Simulation summary

DD-PBE0 on HSE06 geometries predicts that the Sc$_\text{Si}$–As$_\text{Si}$ center in 4H-CSi (space group P6$_{3}$mc) (4H polytype, charge +1, spin 1/2, on the hexagonal site of Si and the quasi-cubic site of Si, about Cs symmetry, nucleus: C with 3 Si at 1.86 to 1.88 Å and 1 Sc at 2.16 Å, with the most spin) has an isotropic HFCC for ¹³C of 54.0 MHz, a dipolar part of the ¹³C hyperfine interaction, (A∥ − A$_{iso}$)/2 of 50.2 MHz and a N↑ − N↓ in the atom's Voronoi cell of 0.525 electrons.

HSE06 ΔSCF on r2SCAN geometries gives a Zn atom (neighbours O at 1.93, 2.02 and 2.08 Å; H at 1.73 Å; nearest metal In at 3.09 Å; 1.73 Å from the defect) at an O vacancy holding one H (charge +1; as H on metal; the missing O was bonded to 2 In and 2 Zn; nearest metals Zn at 1.9 Å, In at 2.2 Å, In at 2.3 Å, Zn at 2.7 Å and In at 3.8 Å) in indium zinc oxide (amorphous, 5 In per 1 Zn) (remark: not checked against measurements; a learned potential made the glass; without the cell's charged background, about 0.2 eV higher per unit of positive charge) a zinc 2p core-level binding energy minus its mean value in the film without defects of 0.29 eV.

r2SCAN molecular dynamics predicts that one impact of a neutral 50 eV Ar atom on fluorinated monoclinic HfO$_{2}$ (($\bar{1}$11) face) with 18.3 F per nm², after substitution of 2 F for O at 4.6 per nm² (impacting along the normal, with in-plane distances of 0.85 Å from F (2.1 Å below the surface top) and 1.61 Å from Hf (2.9 Å below the surface top), at 0 K) (remark: not checked against measurements; one trajectory, not a mean) has an Ar kinetic energy after reflection of 1.92 eV, a ratio of outgoing to incoming kinetic energy for scattered argon of 3.8 %, a polar exit angle θ$_{f}$ of scattered Ar, measured from the normal of 19 ° and an Ar scattering angle on reflection (0 = undeflected) of 161 °.

DD-r2SCAN predicts that the Fe$_\text{Y}$ defect in cubic O$_{3}$Y$_{2}$ (Y site with 6 O ligands, mean bond length 2.28 Å, net spin moment 4 μB when the charge is -1 and 3 μB when it is -2, metastable geometry at charge -1) (remark: a lower electronic state was found; such values missed their lab check) has a relaxation energy in charge state -1, from the equilibrium geometry of charge state -2 of 1.41 eV, a Huang–Rhys factor in charge state -1, starting from the geometry of charge state -2 of 49, an effective phonon frequency ħΩ for charge state -1 in the -1/-2 configuration coordinate diagram of 25 meV, a relaxation energy in charge state -2, from the equilibrium geometry of charge state -1 of 1.38 eV, a Huang–Rhys factor in charge state -2, starting from the geometry of charge state -1 of 42 and an effective phonon frequency ħΩ for charge state -2 in the -1/-2 configuration coordinate diagram of 29 meV.

r2SCAN on HSE06 geometries predicts that Mg on Si's site next to S on O's site in α-quartz SiO2 (space group P3221) (charge -1, spin 1/2, about C1 symmetry, nucleus: Mg with 3 O at 1.83 to 1.89 Å and 1 S at 2.53 Å, part of the defect, 2.53 Å from the atom with the most spin) (remark: the isotropic part lacks core polarization) has an isotropic HFCC of magnesium-25 of 1.38 MHz and an anisotropic ²⁵Mg hyperfine coupling constant b (A∥ = a + 2b) of -0.09 MHz.

HSE06 gives the S$_\text{C}$ defect in cubic diamond (C) (charge +1, spin 1/2, about C3v symmetry, nucleus: C with 4 C at 1.53 to 1.54 Å, 3.82 Å from the atom with the most spin, mean of 3 alike) a smallest-magnitude principal value of the ¹³C hyperfine tensor of 14.7 MHz, an A(¹³C) principal value (second largest in magnitude) of 14.8 MHz, a principal ¹³C hyperfine coupling constant of largest magnitude of 18.5 MHz and a core spin-polarisation contribution to the ¹³C Fermi contact term of -0.97 MHz.

DD-RSH-CAM gives Li on Al's site in Al7BN8 (space group Cm) (an ordered alloy, on the 4b site with 4 N neighbours at a mean 1.90 Å) (remark: this charge state isn't settled) a shortest Li–N bond length, q = +4 of 1.93 Å, an off-centre displacement of the Li atom at charge +4 of 1.46 Å, a shortest Li–N bond length, q = +2 of 1.82 Å, an off-centre displacement of the Li atom at charge +2 of 0.32 Å, a shortest Li–N bond length, q = +1 of 1.85 Å and an off-centre displacement of the Li atom at charge +1 of 0.23 Å.

r2SCAN+rVV10 predicts that one Kr atom in LaAlO$_{3}$ in the amorphous state (single-cell bottleneck, center-to-nearest-atom distance 1.93 Å in the pristine glass, closest approach 2.66 Å between Kr and O, evaluated at the transition state) (remark: a learned potential made the glass; bonds of the glass change) has a harmonic vibrational frequency of the guest's highest mode with the glass atoms frozen of 240 cm^-1 and a 2nd highest guest harmonic frequency in the frozen-host approximation of 140 cm^-1.

LAK with a full core hole on r2SCAN geometries predicts that an O atom (neighbours Ga at 1.86 Å (which has 4 O), In at 2.25 Å (6 O), In at 2.32 Å (6 O)) in amorphous InGaZnO$_{4}$ cooled from the melt at 270 K/ps (quenched sample #5, defects: none, rearranged to lower energy, broadening: 1 eV, energy calibration: measured ZnO peak) (remark: not checked against measurements; a learned potential made the glass) has an O K-edge XANES peak height (absolute cross section, peak 1 of 3) of 1.33 Mb, an absolute height of the 2nd of 3 peaks in the oxygen K-edge absorption spectrum of 0.75 Mb and an O K-edge XAS peak height (absolute cross section, 3rd of 3 peaks) of 0.60 Mb.

G0W0@ωB97X-D3(BJ)//ωB97X-D3(BJ) predicts that gaseous Rh(thd)(CO)2 (name: dicarbonyl(2,2,6,6-tetramethyl-3,5-heptanedionato)rhodium) (remark: not checked against measurements) has a binding energy of occupied level 7 counted down from the HOMO, degenerate levels counted once of 11.2 eV, a binding energy of occupied level 8 counted down from the HOMO, degenerate levels counted once of 11.9 eV, a binding energy of occupied level 9 counted down from the HOMO, degenerate levels counted once of 12.7 eV, a binding energy of occupied level 10 counted down from the HOMO, degenerate levels counted once of 13.0 eV, a binding energy of occupied level 11 counted down from the HOMO, degenerate levels counted once of 13.0 eV and a binding energy of occupied level 12 counted down from the HOMO, degenerate levels counted once of 13.2 eV.

DD-PBE0 on HSE06 geometries gives Tc on Si's site in beta-Si3N4 (space group P63/m) (charge +1, spin 1, about Cs symmetry, nucleus: Si with 4 N at 1.71 to 1.75 Å, 2.95 Å from the atom with the most spin) a N↑ − N↓ in the atom's Voronoi cell of 0.010 electrons.

r2SCAN on r2SCAN+rVV10 geometries gives a C atom (bonded to 2 H, N and C) of intact adsorbed AlH3(NEtMe2) on hydroxylated (0001) surface of α-Al$_{2}$O$_{3}$ with a bridging OH density of 15.3 nm⁻² (adsorbed at an areal density of 0.73/nm²) a Q$_{Bader}$ of C (ground state) of 0.30 e, a Bader charge on core-ionised C, counting the hole's positive charge of -0.78 e and a core-hole-induced increase in the adsorbate's Bader electron count (overestimates CT) of 0.07.

DD-PBE0 on HSE06 geometries gives the Co$_\text{La}$ defect in hexagonal La$_{2}$O$_{3}$ (space group P$\bar{3}$m1) (charge 0, spin 2, about Cs symmetry, nucleus: O with 1 Co at 1.83 Å and 3 La at 2.54 to 2.61 Å, 1.83 Å from the atom with the most spin, mean of 2 alike) an isotropic hyperfine interaction with the oxygen-17 nucleus of -12.5 MHz, a uniaxial hyperfine constant b of the oxygen-17 nucleus (A∥ = a + 2b) of -1.97 MHz, a ¹⁷O quadrupole coupling constant of -2.08 MHz and a N↑ − N↓ in the atom's Voronoi cell of 0.269 electrons.

rev-vdW-DF2 predicts that an ordered monolayer of the phosphonic acid C10H6F17O3P (R-PO(OH)2 → RPO3* + H2, R = 1H,1H,2H,2H-perfluorodecyl) on unmodified platinum (111) (surface density 3 molecules per nm², 1 in each cell) (remark: this kind of calculation missed its lab check; such tilts were far too large) has a tail-group tilt (from surface normal) of 46 °.

HSE06 on r2SCAN+rVV10 geometries predicts that monoclinic P21/c HfO$_{2}$ co-doped with Sc (3.12%) and P (3.12%) on the cation sublattice (fully relaxed, single Hf$_{30}$ScPO$_{64}$ SQS) (remark: not checked against measurements) has a highest occupied electronic level measured from that of the polar Pca2_1 structure, with energies lined up at the anions of 0.04 eV and a conduction band minimum relative to that of the polar Pca21 phase (aligned at the anions) of -0.11 eV.

r2SCAN+rVV10 gives the Ba$_\text{Sb}$ defect in BiSbTe$_{3}$ (space group P2/m) (atomically ordered alloy) a shortest Ba–Te bond length, q = -1 of 3.33 Å and an off-centre displacement of the Ba atom at charge -1 of 0.08 Å.